formula  case  method  remark  result
diamond cubic Si  Cu_Si center, charge 0, spin 1/2, about Cs symmetry, nucleus: Si with 4 Si at 2.34 to 2.36 Å, 2.34 Å from the atom with the most spin, mean of 2 alike  hybrid DFT (HSE06)  not the lowest state that a search found; not HSE06's ground state; may be spin-contaminated; sensitive to the k-mesh  atomic spin population (Voronoi partitioning) 0.036 electrons; net s-electron spin within the atom's projector augmented-wave sphere 0.001 electrons; local p-channel spin population (PAW-sphere projection) 0.011 electrons; Nd↑ − Nd↓ in the atom's PAW sphere 0.003 electrons
4H-SiC  O_i center, 4H polytype, charge -1, spin 1/2, about Cs symmetry, nucleus: C with 4 Si at 1.88 to 1.89 Å, 4.47 Å from the atom with the most spin, mean of 2 alike  r²SCAN on HSE06 geometries  this charge is never the stable one; probably depends on the cell's size  atomic spin population (Voronoi partitioning) 0.013 electrons
baddeleyite-type HfO2  Mo_i center, charge +1, spin 1/2, about C1 symmetry, nucleus: Mo with 6 O at 2.10 to 2.23 Å and 3 Hf at 2.58 to 2.70 Å, part of the defect and with the most spin  r²SCAN on HSE06 geometries  -  atomic spin population (Voronoi partitioning) 0.775 electrons
α-quartz SiO2  C_O center, charge -1, spin 1/2, about C1 symmetry, nucleus: Si with 3 O at 1.64 to 1.65 Å and 1 C at 1.74 Å, 1.74 Å from the atom with the most spin  DD-PBE0 on HSE06 geometries  -  atomic spin population (Voronoi partitioning) 0.041 electrons